Computed values

Sc3S4 (I4/mmm), +1.6% biaxial strain in the (100) plane, other dimensions held
functional: HSE06 hybrid DFT
density of states within about 0.2 eV of the Fermi level: 0.228 states/eV per atom
energy relative to the unstrained cell: 7.053 meV/atom
mean in-plane stress, positive in tension: 3.418 GPa

CaScAu2Ga2 (P-3m1), at 8 GPa
functional: r2SCAN meta-GGA
remark: without LO-TO splitting
top optical phonon: 259 cm⁻¹